First-principles data

Compound & Symmetry & expt. & Functional & Remark & Result \\
\hline
tetragonal calcium cerium vanadium oxide CaCeV₂O₈ & No. 119 & - & the Bethe-Salpeter equation (on r2SCAN's bands) & - & S_1 exciton binding energy (BSE) 0.904 eV; first bright exciton energy above S_1 0.000 meV; total oscillator strength of the lowest bright exciton 0.37 per nm³; oscillator strength f of the lowest-energy bright exciton, maximized over light polarization 1.1 per nm³; singlet–triplet energy gap ΔE_ST 5.2 meV \\
Cs2SeF6 & P-3m1 & - & r2SCAN+rVV10 & - & maximum zone-center phonon frequency without the nonanalytic correction 524 cm⁻¹; dominant Raman peak position (120–400 cm⁻¹ window) 371 cm⁻¹; differential Raman cross-section per unit volume of the most intense peak between 120 and 400 cm⁻¹ 107.9 10⁻⁹ per cm and steradian; total Raman dS/dΩ (non-LO modes, 120–400 cm⁻¹) 176.1 10⁻⁹ per cm and steradian; Raman area ratio A_peak/A_total (strongest peak within 120–400 cm⁻¹ over full spectrum) 37 % \\
MgRh2Sn & Fm-3m & - & DFT (r2SCAN) & - & average volume per atom 15.5 Å³/atom \\
tetragonal calcium aluminum germanide Ca₂AlGe₂ & No. 127 & - & DFT-PBEsol & - & magnetic moment per atom 0.00 μB per atom \\
tetragonal barium osmium phosphide BaOs₂P₂ & No. 139 & - & DFT (r2SCAN) & - & E_form -0.81 eV/atom \\
columbite-type SnO₂ & - & SnO2 (cassiterite, P42/mnm): static permittivity = 14 (natural mineral, dielectric-liquid separation method) & r2SCAN+rVV10 & - & static k value 11.6 \\
RbTaOCl4 & C2 & - & r2SCAN+rVV10 & - & magnetic moment per atom 0.00 μB per atom \\
Ca3P2 & Pnma & - & r2SCAN+rVV10 & - & static k value 17.0 \\
rhombohedral Tl₃AsSe₃ & No. 160 & density = 7.83 g/cm³ & r2SCAN+rVV10 & - & ρ 7.63 g cm⁻³; decomposition energy (negative if stable) -26 meV per atom; cohesive energy per atom 2.97 eV/atom \\
tetragonal Hf-Nb-Pt compound Hf₃Nb₄Pt & No. 123 & - & DFT (r2SCAN) & - & ρ 12.10 g cm⁻³; decomposition energy (negative if stable) 19 meV per atom; cohesive energy per atom 6.61 eV/atom; N(E_F) 1.08 per eV per atom \\
orthorhombic lithium molybdenum oxide LiMoO₃ & No. 62 & - & DFT (r2SCAN) & the magnetic order is undecided & site magnetic moment (max.) 0.07 μ_B; J_s 0.00 T; absolute spin polarisation at the Fermi level 0.0 %; ferromagnetic stabilization energy relative to the lowest competing magnetic order -0.4 meV per magnetic atom \\
orthorhombic Tl₃IBr₂ & No. 63 & - & r2SCAN+rVV10, averaged at 300 K & - & mean hole effective mass m_h* 0.53 m₀ \\